{"formula": "D022 NbPd3", "sg": "I4/mmm", "xc": "PET-MAD-S 1.6 (machine-learned potential)", "lowest q = 0 optical phonon frequency ν_opt (minus sign if imaginary) [cm^-1]": 144.9}
{"formula": "Hf2TiSnC4", "sg": "P3m1", "xc": "PBEsol", "C33 [GPa]": 174.8, "C44 [GPa]": 51.94, "Poisson's ratio from the Hill-averaged bulk and shear moduli": 0.357, "longitudinal wave speed cL in a polycrystal [km/s]": 5.186, "transverse elastic wave velocity in the polycrystal [km/s]": 2.442, "Debye characteristic temperature from elastic data [K]": 333.0}
{"formula": "TaMoIr2", "sg": "Cmmm", "xc": "r2SCAN", "volume per atom [Å³ per atom]": 15.3}
{"formula": "BeHgS2", "sg": "Cm", "case": "+0.75% biaxial strain in the (001) plane", "xc": "PBEsol", "lowest q = 0 optical phonon frequency ν_opt (minus sign if imaginary) [cm^-1]": 25.10}
{"formula": "B2AsN", "sg": "P-4m2", "case": "+0.5% equibiaxial strain in (001)", "xc": "MACE-MPA-0 (machine-learned potential)", "remark": "doubtful: it relaxed to a cell whose proportions differ from the given one's by over 8%", "volume per atom [Å³ per atom]": 9.8}
{"formula": "hexagonal InGaO3", "sg": "P63/mmc", "case": "+1.6% biaxial strain in the (11-20) plane", "xc": "HSE06", "computed electronic band gap [eV]": 3.08, "observed": "unstrained InGaO3 (β-Ga2O3 type, C2/m): band gap = 3.3 eV (approximate)"}
{"formula": "Sc3HfZr2Ni6", "sg": "C2/m", "case": "(001)-plane biaxial strain: +2%, cell clamped out of plane", "xc": "r2SCAN+rVV10", "computed electronic band gap [eV]": 0.00}
{"formula": "Ti2Si2O7", "sg": "C2/m", "xc": "LDA", "remark": "doubtful: it includes the strain energy of another functional's geometry", "formation energy from the elements [eV/atom]": -3.15}
{"formula": "SnSTe", "sg": "C2/m", "xc": "rev-vdW-DF2", "volume per atom [Å³ per atom]": 29.6}
{"formula": "Ge9C", "sg": "R3m", "case": "uniaxial strain ∥ [0001]: +1.6%", "xc": "PBEsol", "lowest q = 0 optical phonon frequency ν_opt (minus sign if imaginary) [cm^-1]": 47.05}
{"formula": "zinc monosulfide (ZnS)", "sg": "P3m1", "case": "-2% equibiaxial strain in (11-20)", "xc": "LDA", "computed electronic band gap [eV]": 1.94, "observed": "unstrained ZnS (β, F-43m): band gap = 3.54 eV (300 K)"}
{"formula": "AlSiS3", "sg": "P-31m", "xc": "r2SCAN+D4", "volume per atom [Å³ per atom]": 19.6}